CaZnF4 [P21/c] | r2SCAN shifted to the HSE06 gap | long-wavelength index of refraction: 1.49 | clamped-ion dielectric permittivity ε(∞): 2.21 | real part of the complex refractive index at 589 nm: 1.49 | birefringence in the long-wavelength limit: 0.009 | Δn at 589 nm: 0.009 | V-number: 96; vs experiment: CaZnF4 (I41/a): refractive index 1.455 (at 589 nm, along c)
AgAuO2 [Pmna] | r2SCAN shifted to the HSE06 gap | long-wavelength index of refraction: 2.69 | clamped-ion dielectric permittivity ε(∞): 7.25 | real part of the complex refractive index at 589 nm: 3.20 | birefringence in the long-wavelength limit: 0.303 | Δn at 589 nm: 0.321 | lowest photon energy with direct absorption coefficient α_dir ≥ 1 μm⁻¹: 2.21 eV